First-principles data

- α-cristobalite SiO<sub>2</sub>(101) with a single-silanol density of 4.9 nm⁻², band of the S-H stretch of SH bonded to Mo (one mode per cell) at the reacting site after the step O-MoCl4* + H2S → O-MoCl3(SH)* + HCl (earlier: MoCl5 binds at O-H and loses Cl as HCl), cell area 1.6 nm²: r2SCAN+rVV10 (remark: the product may have lower forms) mean bond length ⟨r⟩ of the stretching bonds 1.348 Å, axial component of the bond's Cartesian interatomic force constant 24.2 eV/Å²
- hydroxylated alpha-Al<sub>2</sub>O<sub>3</sub> (0001) carrying 15.3 × 10¹⁴ bridging OH/cm², band of the symmetric Mo-Cl stretch of Cl bonded to Mo (mixed with the motion of the slab's own bonds; one mode per cell) at the reacting site before the step O-MoCl4* + H2O → O-MoCl3(OH)* + HCl (earlier: MoCl5 binds at O-H and loses Cl as HCl), cell area 1.4 nm²: DFT (PBEsol) mean bond length ⟨r⟩ of the stretching bonds 2.319 Å
- hydroxylated m-HfO<sub>2</sub>(-111) surface (OH coverage: 2.3 nm⁻² terminal, 2.3 nm⁻² bridging), band of the Mo-Cl stretch of Cl bonded to Mo (mixed with the Hf-O stretch of O bonded to Hf and Mo; one mode per cell) at the reacting site before the step O-H* + O-MoO2Cl* → (O)2MoO2* + HCl (earlier: MoO2Cl2 binds at O-H and loses Cl as HCl), cell area 1.3 nm²: r2SCAN+rVV10 (remark: other bonds also changed, which the equation doesn't show) mean bond length ⟨r⟩ of the stretching bonds 2.270 Å, axial component of the bond's Cartesian interatomic force constant 13.8 eV/Å², proportion of the band due to the named motion 63 %
- clean Mo(110), band of the symmetric Mo-F stretch of F bonded to three Mo (one mode per cell) at the reacting site before the step WF5* → WF4* + F* (earlier: WF6 dissociates at its bond to F), cell area 1.1 nm²: rev-vdW-DF2 mean bond length ⟨r⟩ of the stretching bonds 2.192 Å
- clean Ru(0001), band of the C-H stretch of CH3 bonded to N (the 2nd highest in wavenumber of 7 such; 2 modes per cell) at the reacting site after the step Ta(NMe2)5 → Ta(NMe2)4* + NMe2*, cell area 1.0 nm²: DFT (PBEsol) (remark: another conformer than in r2SCAN+rVV10; the product may have lower forms) mean bond length ⟨r⟩ of the stretching bonds 1.101 Å
- H-terminated Si(111) (one H per surface Si atom), band of the C-C stretch of CH3 bonded to C (mixed with the rock of CH3 bonded to C; the higher in wavenumber of 2 such; 3 modes per cell) at the reacting site after the step Si-H* + Hf(NEtMe)4 → Si-Hf(NEtMe)3* + HNEtMe, cell area 1.2 nm²: rev-vdW-DF2 (remark: the product may have lower forms) mean bond length ⟨r⟩ of the stretching bonds 1.532 Å
- (2×1)-reconstructed Ge(100) surface with each dimer capped by one OH and one H and all OH on the same side of the row, band of the C-C stretch of CH3 bonded to C (mixed with the N-C stretch of CH3 bonded to N; the highest in wavenumber of 3 such; one mode per cell) at the reacting site after the step O-H* + Hf(NEtMe)4 → O-Hf(NEtMe)3* + HNEtMe, cell area 1.3 nm²: rev-vdW-DF2 (remark: the product may have lower forms) mean bond length ⟨r⟩ of the stretching bonds 1.521 Å
- β-Si<sub>3</sub>N<sub>4</sub>(0001) surface terminated with 6.0 NH<sub>2</sub> and 6.0 NH per nm², band of the C-H stretch of CH bonded to two C and Ru (the lower in wavenumber of 2 such; 2 modes per cell) at the reacting site after the step Ru(chd)(CO)3 → Ru(chd)(CO)2* + CO (chd = 1,3-cyclohexadiene), cell area 1.5 nm²: DFT (PBEsol) (remark: the product may have lower forms) mean bond length ⟨r⟩ of the stretching bonds 1.098 Å
- amorphous InGaZnO4 with 6.9 OH per nm², band of the O-H stretch of OH bonded to Ga (one mode per cell) at the reacting site before the step O-H* + O-ZnEt* → (O)2Zn* + C2H6 (earlier: ZnEt2 binds at O-H and loses Et as C2H6), 1.2 nm² cell: rev-vdW-DF2 (remark: one small patch, and a learned potential made the glass) mean bond length ⟨r⟩ of the stretching bonds 0.973 Å